Computed values

When the (F_O + La_Hf) complex in o-hafnium dioxide (space group #29) (charge -1, spin 1/2, on the O site with 3 Hf at a mean 2.10 Å, about C1 symmetry, nucleus: O with 3 Hf at 2.08 to 2.17 Å and 1 La at 2.77 Å, 2.17 Å from the atom with the most spin) is calculated with PBEsol on HSE06 geometries (remark: this charge is never the stable one; the electron may be partly the host's own), the ¹⁷O isotropic hyperfine coupling constant is -9.52 MHz, the axial component of the ¹⁷O hyperfine tensor, (A∥ − A_iso)/2 is -5.01 MHz, the electric quadrupole interaction constant eQV_zz/h of O-17 is 1.26 MHz and the Voronoi atomic spin population ρ is 0.066 electrons.
When the (Y_Al + Zn_Al) complex in α-aluminium oxide (space group #167) (charge +2, spin 3/2, about C1 symmetry, nucleus: O with 3 Al at 1.87 to 2.01 Å, 4.75 Å from the atom with the most spin) is calculated with HSE06 (remark: the ground state is unsure), the ¹⁷O isotropic hyperfine coupling constant is -14.8 MHz, the axial component of the ¹⁷O hyperfine tensor, (A∥ − A_iso)/2 is -35.7 MHz, the electric quadrupole interaction constant eQV_zz/h of O-17 is -11.5 MHz, the asymmetry parameter η is 0.26, the Voronoi atomic spin population ρ is 0.670 electrons and the net s-electron spin within the atom's projector augmented-wave sphere is 0.010 electrons.